Calculated properties

scalar-relativistic ωB97M-V gives an isolated Co⁰–Bi⁰ atom pair (b = 0 trajectory on the lowest electronic state found, as a function of relative translational energy) (remark: not checked against measurements) a minimum approach distance at an energy of 1000 eV of 0.667 Å and a minimum approach distance at an energy of 3000 eV of 0.4888 Å. scalar-relativistic CCSD(T) predicts that an isolated C⁰–Sn⁰ atom pair (b = 0 trajectory on the lowest electronic state found, as a function of relative translational energy) (remark: not checked against measurements) has a minimum approach distance at an energy of 1000 eV of 0.4254 Å and a minimum approach distance at an energy of 3000 eV of 0.2712 Å. scalar-relativistic Hartree-Fock gives an isolated Te⁰–Hg⁰ atom pair (b = 0 trajectory on the lowest electronic state found, as a function of relative translational energy) (remark: not checked against measurements) a minimum approach distance at an energy of 1000 eV of 0.779 Å and a minimum approach distance at an energy of 3000 eV of 0.571 Å. scalar-relativistic r²SCAN gives an isolated pair of neutral Sc and Rb atoms (lowest electronic state found, head-on collision, by centre-of-mass energy) (remark: not checked against measurements) a minimum approach distance at an energy of 1 eV of 2.355 Å, a minimum approach distance at an energy of 3 eV of 2.063 Å, a minimum approach distance at an energy of 10 eV of 1.723 Å, a minimum approach distance at an energy of 30 eV of 1.411 Å, a minimum approach distance at an energy of 100 eV of 1.080 Å and a minimum approach distance at an energy of 300 eV of 0.814 Å.